DFT results

r2SCAN+rVV10//rev-vdW-DF2 run on reaction AlH(EtCp)* → AlH* + (EtCp)* on Al-terminated RuAl(100) (remark: the same calculation in rev-vdW-DF2 missed its lab check; DFT didn't follow the whole path) finished: transition-state energy relative to the adsorbed reactant = 0.63 eV
scalar-relativistic r2SCAN run on an isolated pair of neutral Rb and Sr atoms, lowest electronic state found finished: E(next) − E(lowest) for the electron configurations found at R = 1 Å = 0.79 eV, E(next) − E(lowest) for the electron configurations found at R = 1.1 Å = 0.23 eV, E(next) − E(lowest) for the electron configurations found at R = 1.2 Å = 0.19 eV, E(next) − E(lowest) for the electron configurations found at R = 1.3 Å = 0.12 eV, E(next) − E(lowest) for the electron configurations found at R = 1.4 Å = 0.58 eV, E(next) − E(lowest) for the electron configurations found at R = 1.5 Å = 0.44 eV
DFT-PBEsol run on a single Ru adatom at an A step (with a square microfacet), with Al in every third site of its edge, of Ru(0001) (remark: the added element's arrangement is assumed) finished: first-neighbour Ru distance at the step foot = 2.45 Å, Bader net atomic charge at the bottom of the step = -0.04 e, absolute Hirshfeld spin moment at the foot of the step = 0.00 μ_B
RPBE on r2SCAN+rVV10 geometries run on shorted MIM capacitor with a wurtzite AlN(0001) dielectric and W(110) electrodes, 12 cation planes thick, bcc W strained to fit the film, abrupt single-domain model (remark: the same calculation in r2SCAN+rVV10 missed its lab check; includes any change in the interface's bonding) finished: Φn(P away from electrode) − Φn(P toward electrode) = -0.85 eV